Calculated properties

Compound	Space group	System	Theory	Remark	Result
RuZr₅	P4/mmm, #123	(110) surface, t_film = 4.6 Å	DFT (r2SCAN)	-	work function 3.86 eV
Cu₂HgSSe₃Si	Cm, #8	-	DFT (r2SCAN)	-	volume 21.6 Å³ per atom
TmHg	Pm-3m	(110) surface, 5.2 Å film	DFT (PBEsol)	-	net magnetic moment 0.60 μB per atom
TaIrO4	C2/m	neutral Ta vacancy, 48-atom cell, from the pure elements	MACE-MPA-0 (machine-learned potential)	-	formation energy 7.58 eV
HfS₃	P2₁/m, #11	Ga_Hf defect, substitution level 1/8	DFT-LDA	doubtful: the moment doesn't fit the electron count, so bands are partly filled on this k-mesh	net spin moment of the cell 0.884 μB; largest spin moment on one atom 0.103 μB
AgAu₃	Cmmm, #65	Cu_Ag defect, substitution level 1/8	hybrid DFT (HSE06)	-	substitution energy 0.10 eV
WO3	P63/mcm	neutral O vacancy (next to 1 W), 24-atom cell	DFT (r2SCAN)	doubtful	net spin moment of the cell 0.443 μB; largest spin moment on one atom 0.058 μB
ordered Ge₀.₁₂₅Si₀.₈₇₅	P1, #1	-	DFT (r2SCAN)	-	theoretical widest gap near the Fermi level 0.748 eV; theoretical gap between filled and empty levels 0.748 eV
ordered Mg₀.₅Hg₀.₅Te	P3m1, #156	(112̄0) surface, t_film = 6.9 Å	TM	-	theoretical band gap 1.87 eV
S₈SnTiZr₂	P2/m, #10	Te_S defect (site 2 of 4), substitution level 1/16	r2SCAN-L	doubtful: it includes the strain energy of another functional's geometry	substitution energy 1.22 eV
Ta4ScV7	Cmm2	close pair	DFT (r2SCAN)	-	shortest distance between the two Sc atoms 2.635 Å
Fe₅Ge₂Si	I4/mmm, #139	-	DFT (PBEsol)	-	volume 10.9 Å³ per atom